Ag3TaSe2Te2 (Cmm2) by r2SCAN meta-GGA → transverse speed of sound in a polycrystal 1.309 km/s, elastic Debye temperature 137.5 K
monoclinic Ru5Ge (No. 10), +2% uniaxial deformation along [010] by r2SCAN+SOC → volume 14 Å³ per atom
SrPdZnGa (R3m) by DFT (PBEsol) → elastic Debye temperature 227.7 K
trigonal CsRb2At3 (No. 164) by LDA (VWN) → hole mass (harmonic mean over directions) 0.924 m_e
cubic ordered In0.875Al0.125 (No. 225) by HSE06 hybrid DFT → computed band gap 0.0 eV
cubic V6AgNi (No. 200) by HSE12 → computed band gap 0.0 eV
rhombohedral ordered Sn0.6Si0.1Ge0.3 (No. 160) by PET-OMAD-S (machine-learned potential) → transverse speed of sound in a polycrystal 2.004 km/s, elastic Debye temperature 216.0 K
orthorhombic Ag3NbSe2Te2 (No. 35) by HSE06 hybrid DFT (remark: doubtful) → mean electron mass 1.02 electron masses
BeZn4SSe4 (R3m) by PET-OMat-S (machine-learned potential) → lowest optical phonon at the zone centre (negative if imaginary) 40.06 cm⁻¹
rhombohedral SnB2TiO6 (No. 148) by rev-vdW-DF2 → hole mass (harmonic mean over directions) 1.081 m_e
HfGe (Pnma) by r2SCAN meta-GGA → volume 18 Å³ per atom
LiSb3O4Cl2 (Amm2), +3% biaxial strain in the (100) plane by r2SCAN meta-GGA → computed band gap 2.3 eV
orthorhombic ordered Zr0.5Ti1.5N (No. 38) by mBEEF → density of states within about 0.2 eV of the Fermi level 0.474 states/eV per atom
cubic Co4Ti3Mn (No. 229) by optB88-vdW (remark: doubtful: it includes the strain energy of another functional's geometry) → energy of formation -0.4 eV per atom
hexagonal BaPt3Si2 (No. 191) by HSE06 hybrid DFT → density of states within about 0.2 eV of the Fermi level 0.484 states/eV per atom
Cd4SnSiO8 (I-4) by PBEsol+D3(BJ) (remark: doubtful: it includes the strain energy of another functional's geometry) → energy of formation -1.5 eV per atom
trigonal Pt3S4Se2 (No. 156) by rev-vdW-DF2 → bulk modulus 54 GPa
AgMgCuSe2 (P2/c) by HSE06 hybrid DFT → mean electron mass 0.29 electron masses
monoclinic Pb2HgSn3Se6 (No. 12), -1% uniaxial deformation along [010] by DFT-LDA → computed band gap 0.0 eV
cubic Sr2YFeO6 (No. 225) by HSEsol (remark: not the ground state) → shear modulus (Hill average) 76.79 GPa, Young's modulus (Hill average) 199.4 GPa, elastic constant C11 329.4 GPa, elastic constant C12 82.30 GPa, elastic constant C44 55.28 GPa, largest spin moment on one atom 2.683 μB
trigonal Pd2AgS3 (No. 164) by DFT (PBEsol) → volume 18 Å³ per atom
tetragonal Ti2Pt2TlSb (No. 122) by PET-OMat-S (machine-learned potential) → energy of formation -0.6 eV per atom
CaSnTe2 (P4/mmm) by DFT (PBEsol) → elastic constant C33 115.5 GPa, elastic constant C44 12.67 GPa, Poisson's ratio (Hill average) 0.265, longitudinal speed of sound in a polycrystal 3.752 km/s, transverse speed of sound in a polycrystal 2.120 km/s, elastic Debye temperature 222.7 K
tetragonal Sc2HfVO (No. 123), cell parameters taken from Sc2HfNbO by DFT (PBEsol) → density of states within about 0.2 eV of the Fermi level 0.927 states/eV per atom, spin polarisation near the Fermi level -16.88 %, largest spin moment on one atom 1.450 μB